Simulation summary

DFT-PBE predicts that Na2NbO6Ta [R3, No. 146] has a calculated bandgap energy of 2.77 eV.
r2SCAN+D3(BJ) predicts that InGa3AlAs5 [Imm2] has a calculated bandgap energy of 0.65 eV.
GW (G0W0@PBE) predicts that akimotoite (magnesium metasilicate) has a calculated bandgap energy of 8.47 eV. When MgSiO3 (enstatite, Pbca) is measured, the band gap is 8.8 eV (300 K, normal-incidence specular reflectance).
HSE06@PBE predicts that potassium hexahydridoplatinate [Fm-3m, No. 225] has a calculated bandgap energy of 4.95 eV.
r2SCAN+SOC predicts that C3MoNb2Ta [R3m, No. 160] has a calculated bandgap energy of 0.00 eV.
DFT-PBE predicts that AsGe2P3Zn2 [C2, No. 5] (under 3 GPa pressure) has a calculated bandgap energy of 1.03 eV.
r2SCAN+rVV10 predicts that δ-Al3Ni2 has a calculated bandgap energy of 0.00 eV.
optB88-vdW predicts that NbMo2S3Se3 [P3m1] has a calculated bandgap energy of 0.00 eV.
PBE+D3(BJ) predicts that InGaAl8As10 [Cm] has a calculated bandgap energy of 1.17 eV.
DFT-HSE06 predicts that WS2 [P63/mmc] (+2% uniaxial strain along [11-20], other dimensions held) has a calculated bandgap energy of 1.43 eV. In the lab, unstrained WS2 (2H, P63/mmc) shows a band gap of 1.3 eV (bulk).
PBE0 predicts that Cl2CuLi [P3m1, No. 156] has a calculated bandgap energy of 3.35 eV.
mBJ gives GeN4Si2 [Cc, No. 9] (biaxial ε∥ = +1%, (001) plane) a calculated bandgap energy of 4.16 eV.
DFT (LDA) predicts that GeHf3O8 [P-43m, No. 215] has a calculated bandgap energy of 4.33 eV.
DFT-PBEsol gives Ni3PdSi4 [Pm, No. 6] (+3.6% [001] uniaxial strain) a calculated bandgap energy of 0.00 eV.
PBE+D3(BJ) predicts that Mo2Te8TiW [Pm, No. 6] (biaxial ε∥ = +4.5%, (010) plane) has a calculated bandgap energy of 0.00 eV.
PBE0 gives BInN2 [P3m1, No. 156] a calculated bandgap energy of 2.65 eV.